wurtzite AlN with In on 16.7% of the cation sites, (0001) film at -3% biaxial strain, one quasi-random Al40In8N48 cell; r2SCAN (remark: not checked against measurements); longitudinal acoustic velocity along c (open circuit) 10.13 km/s
wurtzite Al0.67Sc0.33N with Be on 12.5% of the cation sites and compensating vacancies on 4.17% of the N sites, zero pressure, one Al26Sc16Be6N46 SQS; HSE06; longitudinal acoustic velocity along c (open circuit) 8.48 km/s
wurtzite GaN with Mg on 16.7% of the cation sites and Ti on 16.7% of the cation sites, (0001) film at 0% biaxial strain, one quasi-random Ga32Mg8Ti8N48 cell; r2SCAN+rVV10 (remark: not checked against measurements); longitudinal acoustic velocity along c (open circuit) 7.67 km/s
wurtzite ZnO alloyed with Mg at 50% of the cation sites, (0001) film, biaxial strain ε = +3%, one quasi-random cation arrangement in a Zn24Mg24O48 cell; r2SCAN+rVV10 (remark: not checked against measurements); longitudinal acoustic velocity along c (open circuit) 6.13 km/s
wurtzite GaN with Mg on 8.33% of the cation sites and Ti on 8.33% of the cation sites, (0001) film at -2% biaxial strain, one quasi-random Ga40Mg4Ti4N48 cell; r2SCAN+rVV10 (remark: not checked against measurements); longitudinal acoustic velocity along c (open circuit) 8.20 km/s
wz-AlN containing compensating V_cation (2.08% of cation sites) and V_N (2.08% of N sites), relaxed lattice, Al47N47 simulation cell; HSE06; longitudinal acoustic velocity along c (open circuit) 10.73 km/s
wurtzite Al0.75Sc0.25N with Mg on 4.17% of the cation sites and O on 4.17% of the anion sites, stress-free, one quasi-random Al34Sc12Mg2N46O2 cell; r2SCAN+rVV10; longitudinal acoustic velocity along c (open circuit) 9.26 km/s
wz-AlN:Mg,Si with 8.33% Mg and 8.33% Si as percentages of all cation sites, (0001) film, biaxial strain ε = 0%, one quasi-random cation arrangement in an Al40Mg4Si4N48 cell; LDA (remark: not checked against measurements); longitudinal acoustic velocity along c (open circuit) 10.73 km/s
wurtzite AlN with La on 8.33% of the cation sites, (0001) film at +1% biaxial strain, one quasi-random Al44La4N48 cell; LDA (remark: not checked against measurements); longitudinal acoustic velocity along c (open circuit) 9.42 km/s
wurtzite ZnO alloyed with Ca at 25% of the cation sites, (0001) film, biaxial strain ε = 0%, one quasi-random cation arrangement in a Zn36Ca12O48 cell; r2SCAN (remark: not checked against measurements); longitudinal acoustic velocity along c (open circuit) 5.93 km/s
wurtzite GaN alloyed with Sc at 25% of the cation sites, (0001) film, biaxial strain ε = -3%, one quasi-random cation arrangement in a Ga36Sc12N48 cell; r2SCAN (remark: not checked against measurements); longitudinal acoustic velocity along c (open circuit) 7.89 km/s
wurtzite ZnO with Cd on 25% of the cation sites, (0001) film at +1% biaxial strain, one quasi-random Zn36Cd12O48 cell; r2SCAN (remark: not checked against measurements); longitudinal acoustic velocity along c (open circuit) 5.62 km/s